Simulation summary

α-cristobalite SiO2(101) with a single-silanol density of 4.9 nm⁻², band of the Si-O stretch of OH bonded to Si (mixed with the bend of OH bonded to Si; motion of the slab's own bonds; the lower in wavenumber of 2 such; one mode per cell) at the reacting site before the step Zr-O-H* + Hf(NMe2)4 → Zr-O-Hf(NMe2)3* + HNMe2 (earlier: ZrCl4 binds at O-H and loses Cl as HCl, then H2O replaces the grafted group's Cl with OH, releasing HCl (three times)), 1.6 nm² cell by GGA-PBEsol (remark: not checked against measurements; rough, from few k-points) => absolute IR intensity A per cell (E ∥ surface, both directions summed) 120 km/mol